Computed values

Compound & Symmetry & Case & Method & Remark & Result \\
\hline
HgZnSeTe & R3m & Tl substituting for Hg (next to 3 Se and 1 Te), 1 in 8 & DFT-HSE06 & - & theoretical energy gap between occupied and unoccupied states 0.000 eV \\
Ba$_{3}$O$_{9}$TaTi$_{2}$ & P$\bar{3}$m1, #164 & - & PBEsol+DMFT & - & maximum PM-phase persistent d-shell moment 0.207 μB; largest instantaneous d-shell magnetic moment 1.246 μB; quasiparticle mass enhancement factor m*/m$_{b}$ 1.340 \\
MgHfO3 & R-3 & neutral Hf-on-Mg antisite, 40-atom cell, from the pure elements & DFT-HSE06 & doubtful: it includes the strain energy of another functional's geometry & defect formation energy 2.60 eV \\
YRh4Ge2 & P42/mnm & (001) surface, 9.6 Å film & DFT-r2SCAN & - & average nearest-neighbour interatomic distance 2.505 angstrom; slab thickness d between the centres of the outermost atoms 7.885 angstrom; shortest interatomic contact 2.410 angstrom \\
Ti5Si & R32 & neutral Si vacancy, 24-atom cell, Ti-rich & PET-OMAD-S (machine-learned potential) & - & defect formation energy 2.04 eV \\
IrCo2Al3 & P4/mmm & - & DFT-PBEsol & - & length of lattice vector a 2.894 angstrom; cell length c 8.601 angstrom \\
Ge$_{3}$Si & Pmma, #51 & carbon substitutional on germanium (site 1 of 3), substitution level 1/24 & r²SCAN+SOC & - & substitution energy E$_{sub}$ 2.23 eV \\
NbPdSi & Pnma, #62 & cobalt substitutional on palladium, substitution level 1/8 & DFT-HSE06 & - & mean density of states in a window of roughly ±0.4 eV centred on E$_{F}$ 0.394 states/eV per atom \\